Bi2MnFeO6 (#146) | r2SCAN (remark: doubtful) | electronic DOS in a window of about ±0.4 eV centered on the Fermi energy 0.382 states/eV per atom | electron spin polarization in an energy window around EF -50.70 %
ZrVP (#62), neutral antisite vanadium on the phosphorus sublattice, 24-atom supercell | r2SCAN | electronic DOS in a window of about ±0.4 eV centered on the Fermi energy 0.568 states/eV per atom
HgSiCSe, atomically thin sheet, at an in-plane biaxial strain of +1.5% | revPBE+D3(BJ) | electronic DOS in a window of about ±0.4 eV centered on the Fermi energy 0.352 states/eV per atom
cupric telluride, Cl_Te defect in a sheet, x_Cl = 6.25% | PBE | electronic DOS in a window of about ±0.4 eV centered on the Fermi energy 0.374 states/eV per atom
Si2CGe (#156) | r2SCAN | electronic DOS in a window of about ±0.4 eV centered on the Fermi energy 0.131 states/eV per atom
Sr2Ba2IrRhO8 (#38) | SCAN | electronic DOS in a window of about ±0.4 eV centered on the Fermi energy 0.308 states/eV per atom | electron spin polarization in an energy window around EF -51.81 % | largest local magnetic moment (spin contribution) 0.867 Bohr magnetons
fcc nickel, Mo_Ni defect, 1 out of 27 | PBE | electronic DOS in a window of about ±0.4 eV centered on the Fermi energy 1.496 states/eV per atom | electron spin polarization in an energy window around EF -50.57 % | net magnetic moment of the simulation cell (spin only) 12.09 Bohr magnetons | largest local magnetic moment (spin contribution) 0.621 Bohr magnetons
C15 NbCr2 (Fd-3m) | PBE (remark: doubtful) | electronic DOS in a window of about ±0.4 eV centered on the Fermi energy 1.013 states/eV per atom